When CdS2Zn (No. 115) is calculated with Stillinger-Weber (force field), the ΔE_mix vs. F-43m ZnS and F-43m CdS is 18.29 meV per atom.